Calculated properties

ordered Mn₂FeSi₀.₅Ge₂.₅ in Immm by PBEsol -> net magnetic moment 0.87 μB/atom
CrMo₂Fe₆Si₃ in Immm by LDA -> net magnetic moment 0.45 μB/atom
GdCuO₂ in P6₃/mmc by PBEsol+D3 -> net magnetic moment 1.75 μB/atom
MnAlF₅ in Immm, +2.4% equibiaxial strain in (100), other strain components zero by DD-r2SCANH -> net magnetic moment 0.71 μB/atom